{"compound": "YScAu2Ga2", "space_group": "P-3m1", "system": "(11-20) surface, 4.4 Å film", "method": "HISS", "remark": "doubtful: it includes the strain energy of another functional's geometry", "E_surf [J/m²]": 1.47}
{"compound": "LaScSe2 (11-20)", "space_group": "R-3m, #166", "system": "15.9-Å-thick slab", "method": "r2SCAN", "calculated E_g [eV]": 0.00}
{"compound": "Zr4GeC2As", "system": "(11-20) thin film, thickness of about 8 Å, with substitution of the outermost Zr by Sc", "method": "PBEsol", "average nearest-neighbor distance [Å]": 2.309, "thickness between the outermost atoms [Å]": 7.261, "nearest-neighbor distance between a substituted site and the rest of the film [Å]": 2.148}
{"compound": "Pt5Ni", "system": "(010) thin film, thickness of about 12 Å, with substitution of the outermost Pt by Pd", "method": "PBEsol", "work function Φ [eV]": 5.14}
{"compound": "In5P3As2 (100)", "space_group": "C2, #5", "system": "14.1-Å-thick slab", "method": "HSE06", "conduction band minimum below the vacuum level [eV]": 3.29}
{"compound": "TaMoCuAl8", "space_group": "Cm", "method": "LDA", "DOS within ~0.4 eV of E_F [states/eV per atom]": 0.259}
{"compound": "Pt2Se3Te", "space_group": "P21/m", "system": "sheet, 3 layers", "method": "r2SCAN", "work function Φ [eV]": 4.98}
{"compound": "CaBe2Ge2-type ThCo2P2 (100)", "system": "4.0-Å-thick slab", "method": "PBEsol", "average nearest-neighbor distance [Å]": 2.270, "vertical distance between the film's topmost and bottommost nuclei [Å]": 2.919, "shortest interatomic contact [Å]": 2.199}
{"compound": "IrCu7", "space_group": "Fm-3m", "system": "neutral C interstitial, 32-atom cell", "method": "PBEsol", "DOS within ~0.4 eV of E_F [states/eV per atom]": 0.384}
{"compound": "Co2PtCu5", "space_group": "Cmmm, #65", "system": "Mn-on-Co substitution (MnCo) (next to 2 Co and 10 Cu), on 1 of 8 sublattice sites", "method": "r2SCAN", "DOS within ~0.4 eV of E_F [states/eV per atom]": 0.499, "near-E_F spin polarization [%]": -44.06, "M_tot per cell [μ_B]": 18.45, "largest atomic spin magnetic moment [μ_B]": 4.004}
{"compound": "GaO", "space_group": "Immm, #71", "method": "HISS", "calculated E_g [eV]": 3.76}
{"compound": "Mg8Ga", "space_group": "I4/mmm", "system": "(001) surface, 4.4 Å film", "method": "WC", "calculated E_g [eV]": 0.00}